We ran AM05+U on GdNiO2 (P4/mmm, no. 123) and found that its net magnetic moment is 1.74 μB per atom.
We ran DFT-r2SCAN on antifluorite dipotassium hexachlororhenate (+1.5% uniaxial strain along [001]) (remark: not the ground state) and found that its net magnetic moment is 0.33 μB per atom.